First-principles data

compound  method  nearest-neighbour Ge–Ge distance [Å]
Σ5 (210)[001] symmetric tilt grain boundary in diamond-cubic Ge  r²SCAN  2.42